Computed values

Crystal, Method, Remark, Work per unit area to rigidly separate the interface [J m⁻²], out-of-plane spacing between the 2D layer and the electrode [Å], Work function Φ of the contact [eV], Vacuum-level shift ΔE_vac upon sheet adsorption [eV]
Zn(0001)/GaTe monolayer junction, r²SCAN+rVV10, -, 0.332, 3.44, 4.40, -0.203
NiSi2(111)/InSe monolayer junction, r²SCAN+rVV10, -, 0.295, 3.13, 4.71, -0.132
Hf(0001)/GeSe monolayer junction, r²SCAN+rVV10, the sheet didn't stay whole, 4.96, 2.15, 4.56, 0.158
Co(10-10)/MoSSe monolayer (S side down) junction, r²SCAN+rVV10, -, 1.38, 1.95, 4.80, -0.600
TiSe2/PbI2 monolayer junction, r²SCAN+rVV10, -, 0.195, 3.54, 5.51, -0.139
monolayer BiOBr on Co(0001), r²SCAN+rVV10, -, 0.461, 2.71, 5.19, -0.808
Rh(111)/HfSe2 monolayer junction, r²SCAN+rVV10, -, 1.35, 2.27, 5.17, -0.236
monolayer GaS on PtTe2, r²SCAN+rVV10, -, 0.221, 3.60, 4.38, -0.0747